First-principles data

Ga2BiAs (R3m) by r2SCAN+rVV10 => main component V_zz of the EFG tensor at Bi 11.1 ×10²¹ V/m², EFG asymmetry parameter η at the Bi site 0.00, Bi quadrupolar coupling constant C_Q (absolute value) 113 MHz, highest-frequency Bi NQR line 18.8 MHz, main component V_zz of the EFG tensor at As -4.35 ×10²¹ V/m², EFG asymmetry parameter η at the As site 0.00
Y3ScO (Pm-3m) by r²SCAN => main component V_zz of the EFG tensor at Y -5.60 ×10²¹ V/m², EFG asymmetry parameter η at the Y site 0.00, main component V_zz of the EFG tensor at Sc -0.11 ×10²¹ V/m², EFG asymmetry parameter η at the Sc site 0.00, Sc quadrupolar coupling constant C_Q (absolute value) 0.581 MHz, highest-frequency Sc NQR line 0.125 MHz